First-principles data

When the barium gold copper arsenide Ba₂AuCuAs₂ (P-6m2) (at 2 gigapascals) is calculated with r²SCAN, the volume is 25.6 Å³ per atom.

When the niobium molybdenum telluride NbMo₂Te₆ (C2/m) is calculated with r²SCAN+rVV10, the mean distance from the Nb site to its 10 nearest neighbours is 2.968 Å.